Computed values

With r2SCAN+U, we obtain for Sr2LaWO6 (C2/m) a C46 of -15.8 GPa.
With r²SCAN, we obtain for Cu2AuGe4 (C2/m) a C11 of 131 GPa, a C12 of 91.7 GPa, a C13 of 71.6 GPa, a C22 of 131 GPa, a C23 of 71.9 GPa and a C33 of 175 GPa.